Simulation summary

formula	space group	system	method	surface energy [J/m2]
Ta7Fe6	R-3m	(10-11) surface	r²SCAN	2.91
rhombohedral Mg$_{4}$Rh$_{3}$Ag (10-11) surface	R-3m, No. 166	-	r²SCAN	1.66